At the PBEsol ΔSCF on r2SCAN+rVV10 geometries level, a surface Hf atom (bonded to 4 O and 2 F, and to N of the adsorbate; 0.9 Å below the adsorbate-free surface's top heavy atom; one of 2 alike) beside intact adsorbed Hf(NMe2)4 on fluorinated monoclinic HfO2(001), with 7.6 bridging F per nm² (coverage 0.95 per nm²) (remark: its lab check passed, but had no case like this; one of several forms of this termination; the surface is metastable, as it has a lower form; its calibration, in a metal, may not carry over; less sure for a transition metal in a compound) shows a Hf 4f7/2 core ionization energy (relative to the vacuum level of the surface with no adsorbate, calibrated using one experimental peak) of 22.08 eV.